Simulation summary

compound & symmetry & system & theory & remark & surface formation energy [J/m^2] \\
\hline
Mo2Al & P-3m1 & (10-11) surface, 4.4 Å film & PBEsol & - & 2.53 \\
LiPoO2Br & P21/m & (010) surface, 4.1 Å film & r2SCAN & - & 0.37 \\
Zr2Ni4ZnAl & P-3m1 & (10-10) surface plane, film thickness 7.0 Å & HISS & doubtful: it includes the strain energy of another functional's geometry & 2.40 \\
In4AlN2As3 & R3m & (11-20) surface plane, film thickness 5.9 Å & PBEsol & - & 0.57 \\
KCdBiCl6 & P312 & (11-20) surface, 10.4 Å film & r2SCAN & - & 0.23 \\
SrIn2I4 & C2/m & (110) surface, 13.3 Å film & HSE06 & - & 0.12 \\
CsVMo2O8 & P-3m1 & (10-10) surface plane, film thickness 14.7 Å & r2SCAN & - & 0.97 \\
UWC2 & Pnma & (001) surface, 16.5 Å film & SCAN+rVV10 & doubtful: it includes the strain energy of another functional's geometry & 3.48 \\
Pd8InSn2 & Immm & (001) surface plane, film thickness 18.2 Å & PET-OMat-S (machine-learned potential) & - & 1.24 \\
Zr2Co2Sn & Cmmm & (100) surface, 7.8 Å film & HSE06 & doubtful: it includes the strain energy of another functional's geometry & 1.89 \\
Mg2RhNiSb2 & Ibam & (010) surface plane, film thickness 12.4 Å & HISS & doubtful: it includes the strain energy of another functional's geometry & 0.68 \\
TiW & Cmme & (010) surface, 4.5 Å film & PBEsol & - & 2.74 \\
Ag2GeTe3 & Cmc21 & (110) surface plane, film thickness 13.2 Å & PET-OMat-S+D3(BJ) (machine-learned potential) & - & 0.37 \\
BaPtAl2 & Cmcm & (001) surface plane, film thickness 11.0 Å & HSE06 & doubtful: it includes the strain energy of another functional's geometry & 0.99 \\
Pt7Ga2Sn & I4/mmm & (100) surface plane, film thickness 8.1 Å & PBEsol & - & 1.78 \\
CaMg3Zn & P21/m & (010) surface plane, film thickness 6.4 Å & MACE-MPA-0 (machine-learned potential) & - & 0.69 \\